Simulation summary

crystal, symmetry, theory, remark, result
CoMgPd5V, P4/mmm, DFT (PBEsol), -, shear modulus 83 GPa; Young's modulus 215 GPa
Ba3Ca2O5, P3, DFT (r2SCAN), -, volume 19 Å³/atom
As5Cr3EuTi, P-6m2, DFT (r2SCAN), the magnetic order is undecided, net magnetic moment 0.0 μB/atom
Al2CaS4, P2/c, DFT (r2SCAN), -, density 2.60 g/cm³; cohesive energy 4.58 eV/atom
GeLa2MgO6 (10-11), R3, r2SCAN+U, may be polar, surface energy 1.6 J/m2
STl2, P-3m1, r2SCAN+rVV10, -, net magnetic moment 0.0 μB/atom
S4TiW, P21/m, r2SCAN+rVV10, -, volume 19 Å³/atom
La2O3Te2Ti2, I4/mmm, r2SCAN+U, -, shear modulus 47 GPa; Young's modulus 116 GPa